Q: What does DFT-PBEsol give for rhombohedral LaPdAuAg [R3m, #160]?
A: The N(E) within ~0.4 eV of EF is 0.431 states/eV per atom.